First-principles data

With r2SCAN+rVV10, we obtain for the reaction O-Ta(NMe2)4* + H2O + H2O → O-Ta(NMe2)3(OH)* + HNMe2 + H2O (co-reactant's ligand exchange; following O-H* + Ta(NMe2)5 → O-Ta(NMe2)4* + HNMe2; the grafted Ta is bonded to one O of the surface) on α-cristobalite SiO$_2$(101) with a single-silanol density of 4.9 nm⁻² (1.63 nm² cell) a TS bond length of the new H-O bond of 1.50 Å, a TS bond length of the new H-N bond of 1.42 Å, a TS bond length of the new Ta-O bond of 2.27 Å, a transition-state O-H bond length, shorter of the two bonds broken of 1.02 Å, a transition-state O-H bond length, longer of the two bonds broken of 1.12 Å and a saddle-point distance R(Ta···N) of the bond broken in the reaction of 2.17 Å.